{"compound": "RbCaBr₃", "space_group": "Pnma", "system": "(010)-oriented surface, terminated by RbBr over Br and, on the other side, terminated by Br over Ca", "method": "r2SCAN+rVV10", "surface energy γ̄ (mean of top and bottom surfaces) [J/m²]": 0.30, "average tensile surface stress (τ11 + τ22)/2 [N/m]": 0.3}